| Compound | Symmetry | Case | Functional | Remark | Result |
|---|---|---|---|---|---|
| monoclinic hafnium dioxide | P2₁/c, no. 14 | pair made of a substitutional silicon impurity at the hafnium site and a substitutional tungsten impurity at the hafnium site, charge 0, spin 1, about C1 symmetry, nucleus: O with 1 W at 2.03 Å and 2 Hf at 2.05 to 2.14 Å, 2.03 Å from the atom with the most spin | r2SCAN on HSE06 geometries | - | ¹⁷O CQ 1.98 MHz; Voronoi atomic spin population ρ 0.045 electrons |
| low-density a-InGaZnO₄ (ρ = 5.53 g/cm³) | - | O atom (of a hydroxyl; neighbours Zn at 1.96 Å (which has 5 O), Zn at 2.11 Å (5 O), In at 2.26 Å (5 O); H at 0.974 Å; 0.97 Å from the defect) at interstitial H (charge +1; as a hydroxyl; nearest metals Zn at 2.3 Å, Zn at 2.4 Å, In at 2.5 Å, Ga at 2.7 Å and Ga at 3.4 Å), broadening = 1 eV, energy calibrated to expt. ZnO peak | r2SCAN with a full core hole | such values missed their lab check; a learned potential made the glass | O K-edge absorption onset at a cross section of 0.25 Mb 533.81 eV; normalized first moment of the O K-edge XAS spectrum over 528–548 eV 539.35 eV; X-ray absorption peak energy Ep (O K edge, 1st of 2 peaks) 536.8 eV; O K-edge photoabsorption peak location (no. 2 of 2) 539.4 eV |
| a single In adatom at an A step (with a square microfacet) of Pt(111) | - | - | transition-state theory on r2SCAN+rVV10 with PBEsol's prefactor | this method missed its lab check on barriers; the slab's magnetism may be an artefact | Γ_edge per path for hops along the step foot at 25 °C 460000 s⁻¹; Γ_edge per path for hops along the step foot at 100 °C 1.1e+07 s⁻¹; Γ_edge per path for hops along the step foot at 250 °C 4.1e+08 s⁻¹; Γ_edge per path for hops along the step foot at 400 °C 3.1e+09 s⁻¹ |
| cubic BAs | F-43m | Ba on B's site | HSE06 | not checked against measurements | luminescence band width at 300 K for capture of a hole by the defect with charge -1 0.25 eV |
| α-quartz silicon dioxide | - | pair made of a substitutional carbon impurity at the oxygen site and a substitutional phosphorus impurity at the silicon site, total magnetic moment 1 μB for q = 0 and 0 μB for q = -1 | HISS | such barriers missed their lab check, and real ones can be far lower | Eb,n (classical, CC diagram, q = 0 before capture) 0.66 eV; Marcus electron-capture barrier, q = 0 0.62 eV |
| α-gallium(III) nitride | - | gold at an interstitial site, charge +2, spin 1/2, about Cs symmetry, nucleus: N with 4 Ga at 1.92 to 1.95 Å, 2.91 Å from the atom with the most spin, mean of 2 alike | PBEsol on HSE06 geometries | the sign means little, as η is near 1 | ¹⁴N nuclear quadrupole coupling constant 0.44 MHz |
| amorphous In-Ga oxide (In:Ga = 3:1) | - | In atom (bonded to 6 O; 3.64 Å from the defect) at an O vacancy (charge +2; the missing O was bonded to 3 In and 1 Ga; nearest metals In at 2.1 Å, In at 2.2 Å, In at 2.6 Å, Ga at 2.6 Å and In at 3.6 Å) | HSE06 on r2SCAN geometries | such values missed their lab check, which had only other elements; a learned potential made the glass | ¹¹⁵In C_Q 143 MHz |
| diffusion of Ge through the fcc Rh lattice | - | - | PBEsol | the same calculation in r2SCAN missed its lab check | Em of the substitutional Ge–Rh vacancy pair 1.63 eV |